| formula | symmetry | case | method | remark | step-step interaction coefficient A (energy per unit length A/w², terrace width w) [meV Å] |
|---|---|---|---|---|---|
| Cu | Fm-3m | [1-12] step on the (110) surface, unreconstructed, one layer high | PBEsol | not checked against measurements; not resolved from the numerical error | -18 |
| RuAl | Pm-3m | [1-11] step on the (110) surface, unreconstructed, one layer high | LDA on rescaled PBEsol geometries | not checked against measurements; not resolved from the numerical error | -22 |
| WSi2 | - | [1-10] step on the (110) surface, C11b structure, unreconstructed, one layer high | RPBE on rescaled PBEsol geometries | not checked against measurements; not converged with the slab's thickness or the k-mesh; the unreconstructed terrace may be unstable against steps; not resolved from the numerical error | -526 |
| TiN | Fm-3m | type A step edge (close-packed, square-microfaceted) on the titanium-terminated (111) face, unreconstructed, one layer high | PBEsol | not checked against measurements; the unreconstructed terrace may be unstable against steps; not resolved from the numerical error | -442 |